{"formula": "Ba2La2Se5", "sg": "Cmce", "xc": "r2SCAN with spin–orbit coupling", "SO split-off energy [eV]": 0.43, "spin splitting ΔEVB [meV]": 0.00, "spin-splitting coefficient αVB [eV Å]": 0.00, "spin-splitting energy ΔE (CB) [meV]": 0.00, "spin-splitting coefficient αCB [eV Å]": 0.00}
{"formula": "rhombohedral Rb₂HgPaCl₆", "sg": "R3", "xc": "r2SCAN+rVV10", "net spin moment [Bohr magnetons per atom]": 0.10}
{"formula": "Sr2Pd4InGe3", "sg": "P-4m2", "xc": "r2SCAN", "maximum ρλ over the transport axes [×10⁻¹⁶ Ω m²]": 28.6}
{"formula": "trigonal YMgCu₂Ge₂", "sg": "P3̄m1", "xc": "r2SCAN", "Y 4d contribution to N(EF) in states per eV per Y atom": 0.56, "Cu 3d contribution to N(EF) in states per eV per Cu atom": 0.13, "Ge 4s contribution to N(EF) in states per eV per Ge atom": 0.016, "Ge 4p contribution to N(EF) in states per eV per Ge atom": 0.47}
{"formula": "trigonal Pb₃Zn₃WO₆(PO₄)₂", "sg": "P321", "xc": "r2SCAN", "average Bader volume of Pb [Å³]": 22.5, "average Bader volume of Zn [Å³]": 10.1, "average Bader volume of W [Å³]": 8.6, "average Bader volume of P [Å³]": 2.9, "average Bader volume of O [Å³]": 14.6}
{"formula": "orthorhombic Ba₃In₂Sn₉", "sg": "Immm", "xc": "r2SCAN", "imaginary dielectric function ε2 (interband only) at 0.5 eV": 82, "imaginary dielectric function ε2 (interband only) at 0.75 eV": 65, "imaginary dielectric function ε2 (interband only) at 1 eV": 48, "imaginary dielectric function ε2 (interband only) at 1.25 eV": 37, "imaginary dielectric function ε2 (interband only) at 1.5 eV": 32, "imaginary dielectric function ε2 (interband only) at 2 eV": 23}
{"formula": "monoclinic BaLaBr₅", "sg": "C2/c", "xc": "HSE06", "calculated smallest direct band-gap energy Eg,dir [eV]": 4.52, "calculated fundamental gap including spin–orbit effects [eV]": 4.35, "calculated min. direct gap (incl. SOC) [eV]": 4.43}
{"formula": "Ti8Co2Bi", "sg": "C2/m", "xc": "r2SCAN", "average Bader volume of Ti [Å³]": 13.4, "average Bader volume of Co [Å³]": 21.8, "average Bader volume of Bi [Å³]": 32.6}
{"formula": "monoclinic K₂Nd₂PaSe₆", "sg": "C2/m", "xc": "r2SCAN+rVV10", "energy separation between the spin-up and spin-down valence band maxima [eV]": 1.77, "opposite-spin conduction band edge above the CBM [eV]": 0.08}
{"formula": "orthorhombic NaCaBr₂Cl", "sg": "Cmcm", "xc": "r2SCAN+rVV10 shifted to the HSE06 gap", "long-wavelength limit of the optical refractive index n∞": 1.75, "clamped-ion dielectric permittivity ε(∞)": 3.07, "n(589 nm)": 1.78, "optical anisotropy Δn in the long-wavelength limit": 0.032, "optical birefringence at 589 nm": 0.035, "Abbe's number": 36}
{"formula": "rhombohedral Cs₃Rb₄KF₈", "sg": "R3̄m", "xc": "r2SCAN", "V/N [Å3/atom]": 23.8}
{"formula": "monoclinic InCrBr₃", "sg": "P2₁/c", "xc": "r2SCAN+U+rVV10", "me*[010] [mₑ]": 1.5, "electron effective mass along an axis tilted 19 degrees from [101] [mₑ]": 1.7, "electron effective mass along an axis tilted 24 degrees from [101̄] [mₑ]": 17}
{"formula": "tetragonal ScIn₄", "sg": "I4/m", "xc": "r2SCAN", "E_form [eV per atom]": -0.21}
{"formula": "mitrofanovite Pt₃Te₄", "sg": "R3̄m", "xc": "r2SCAN+rVV10", "absorption cross section per unit volume of a small sphere in water from 400 to 700 nm [μm²/μm³]": 17, "absorption cross section per unit volume of a small sphere in water from 700 to 1350 nm [μm²/μm³]": 3.7}
{"formula": "SrVCoP2", "sg": "I-4m2", "xc": "r2SCAN", "elastic modulus c11 [GPa]": 158, "elastic modulus c12 [GPa]": 45.8, "elastic modulus c13 [GPa]": 60.2, "elastic modulus c33 [GPa]": 96.8, "elastic modulus c44 [GPa]": 35.7, "elastic modulus c66 [GPa]": 65.1}
{"formula": "Mg2Pd4Ga3", "sg": "C2/m", "xc": "r2SCAN", "remark": "metallic, and in good metals electrons carry most of the heat", "K/μ": 3.02, "speed of sound (longitudinal) [km/s]": 4.33, "transverse sound velocity [km/s]": 2.07, "mean acoustic wave velocity [km/s]": 2.33, "Debye temperature TD [K]": 278, "theoretical minimum κL [W m-1 K-1]": 0.76}